{"formula": "epsilon-TaN(10-10) slab", "sg": "No. 189", "case": "16.5 Å film", "xc": "GGA-PBEsol", "electron work function [eV]": 4.4, "observed": "TaN (phase not stated): work function = 4.3 eV (film, approximate, gate metal)"}
{"formula": "monoclinic ordered Ta0.6Nb0.4C", "sg": "No. 12", "case": "neutral tantalum-on-niobium antisite defect (Ta_Nb), 30-atom cell, from the pure elements", "xc": "r²SCAN", "remark": "doubtful: it includes the strain energy of another functional's geometry", "formation energy [eV]": -0.2}
{"formula": "trigonal ordered Ga0.5Al0.5N", "sg": "No. 156", "xc": "r²SCAN", "compression modulus [GPa]": 205}
{"formula": "monoclinic BaPbSn2S4", "sg": "No. 12", "xc": "PET-OMat-S (machine-learned potential)", "remark": "without LO-TO splitting", "ω_max(Γ) [1/cm]": 224}
{"formula": "cubic Ta2NbIr(110) slab", "sg": "No. 225", "case": "4.5 Å film", "xc": "r²SCAN", "density of states within about 0.2 eV of the Fermi energy [states/eV per atom]": 1.035}
{"formula": "tetragonal La2Ni2In(100) slab", "sg": "No. 127", "case": "3.8 Å film", "xc": "GGA-PBEsol", "electron work function [eV]": 2.5}
{"formula": "monoclinic HgZn5Te6", "sg": "No. 8", "xc": "r²SCAN", "formation enthalpy [eV atom⁻¹]": -0.5}
{"formula": "HgZnSeTe", "sg": "R3m", "xc": "GGA-PBE", "remark": "doubtful", "C44 [GPa]": 14.62, "ν_H": 0.335, "polycrystalline P-wave velocity [km s⁻¹]": 3.111, "polycrystalline shear wave velocity [km s⁻¹]": 1.550, "elastic-constant Debye temperature T_D [K]": 166.5}